When Li₁₂Fe₁₆SiO₃₂ [P4̄3m] (ion: Li, by: vacancy, directions: 1) is calculated with a learned potential (on structures that it relaxed and DFT didn't), the Em(V_Li) along the lowest-barrier path (MLIP) is 0.22 eV.